First-principles data

| crystal | space group | case | theory | remark | result |
|---|---|---|---|---|---|
| wurtzite AlN | P63mc | O-Ti pair (O_N–Ti_Al), charge -1, spin 3/2, about C1 symmetry, nucleus: Al with 4 N at 1.85 to 1.90 Å, 5.23 Å from the atom with the most spin | PBEsol on HSE06 geometries | - | aluminum-27 nuclear quadrupole coupling eQV_zz/h 2.35 MHz; N↑ − N↓ in the atom's Voronoi cell 0.016 electrons |
| α-Al2O3 | - | C-Ge pair (C_O–Ge_Al), charge +1, spin 1, about C1 symmetry, nucleus: Al with 5 O at 1.79 to 1.99 Å and 1 C at 2.19 Å, 2.19 Å from the atom with the most spin | r²SCAN on HSE06 geometries | the sign means little, as η is near 1 | aluminum-27 nuclear quadrupole coupling eQV_zz/h 3.89 MHz |